Crystal & Symmetry & Case & Functional & H⁺ interstitial formation energy at the valence band edge [eV] \\
\hline
Cd3 Hg1 S4 & P4̄3m, No. 215 & Hᵢ center & r²SCAN+rVV10, against HSE06's band edges & 0.07 \\